Formula & Space group & Case & Method & Result \\
\hline
(105) AuPt$_2$Rh$_2$ surface & I4/mmm & - & learned potential, on a structure that it relaxed and DFT didn't & MLIP adsorption energy E$_{ads}$ of N at the MLIP-relaxed geometry -0.19 eV; MLIP adsorption energy E$_{ads}$ of O at the MLIP-relaxed geometry 0.50 eV; difference in adsorption energies E$_{ad}$(N) − E$_{ad}$(O) predicted by an ML potential on its own relaxed structures -0.69 eV \\
(110) CsCl-type RuSi surface & Pm$\bar{3}$m & - & learned potential, on a structure that it relaxed and DFT didn't & MLIP adsorption energy E$_{ads}$ of N at the MLIP-relaxed geometry 0.33 eV; MLIP adsorption energy E$_{ads}$ of O at the MLIP-relaxed geometry -0.07 eV; difference in adsorption energies E$_{ad}$(N) − E$_{ad}$(O) predicted by an ML potential on its own relaxed structures 0.40 eV \\
ZrCoP & Pnma & (001) surface & learned potential, on a structure that it relaxed and DFT didn't & MLIP adsorption energy E$_{ads}$ of N at the MLIP-relaxed geometry -1.66 eV \\
ErScRu2 & P4/mmm & (110) surface & PET-MAD, on a structure that it relaxed and DFT didn't & MLIP adsorption energy E$_{ads}$ of N at the MLIP-relaxed geometry -1.52 eV \\
(111) Mo$_2$C surface & Pbcn & - & learned potential, on a structure that it relaxed and DFT didn't & MLIP adsorption energy E$_{ads}$ of N at the MLIP-relaxed geometry -1.80 eV \\
(20$\bar{2}$1) Rh$_6$LaGe$_4$ surface & P$\bar{6}$m2 & - & learned potential, on a structure that it relaxed and DFT didn't & MLIP adsorption energy E$_{ads}$ of N at the MLIP-relaxed geometry -0.10 eV; MLIP adsorption energy E$_{ads}$ of O at the MLIP-relaxed geometry -0.37 eV; difference in adsorption energies E$_{ad}$(N) − E$_{ad}$(O) predicted by an ML potential on its own relaxed structures 0.27 eV \\
ReMnRh2 & P4/mmm & (001) surface & PET-MAD, on a structure that it relaxed and DFT didn't & MLIP adsorption energy E$_{ads}$ of N at the MLIP-relaxed geometry -2.78 eV; MLIP adsorption energy E$_{ads}$ of O at the MLIP-relaxed geometry -1.81 eV; difference in adsorption energies E$_{ad}$(N) − E$_{ad}$(O) predicted by an ML potential on its own relaxed structures -0.97 eV \\
(001) Os$_2$ZrEr surface & P4/mmm & - & PET-MAD, on a structure that it relaxed and DFT didn't & MLIP adsorption energy E$_{ads}$ of N at the MLIP-relaxed geometry -1.16 eV \\
(001) Ir$_3$Mn$_2$Re surface & P4/mmm & - & PET-MAD, on a structure that it relaxed and DFT didn't & MLIP adsorption energy E$_{ads}$ of N at the MLIP-relaxed geometry -2.73 eV; MLIP adsorption energy E$_{ads}$ of O at the MLIP-relaxed geometry -1.78 eV; difference in adsorption energies E$_{ad}$(N) − E$_{ad}$(O) predicted by an ML potential on its own relaxed structures -0.96 eV \\
(001) Rh$_2$W surface & Cmcm & - & learned potential, on a structure that it relaxed and DFT didn't & MLIP adsorption energy E$_{ads}$ of N at the MLIP-relaxed geometry -1.02 eV; MLIP adsorption energy E$_{ads}$ of O at the MLIP-relaxed geometry -0.78 eV; difference in adsorption energies E$_{ad}$(N) − E$_{ad}$(O) predicted by an ML potential on its own relaxed structures -0.24 eV \\
(010) CuGd surface & Pnma & - & PET-MAD, on a structure that it relaxed and DFT didn't & MLIP adsorption energy E$_{ads}$ of N at the MLIP-relaxed geometry -2.76 eV \\
Mo3TcC4 & P-6m2 & (10-10) surface & learned potential, on a structure that it relaxed and DFT didn't & MLIP adsorption energy E$_{ads}$ of N at the MLIP-relaxed geometry -0.57 eV \\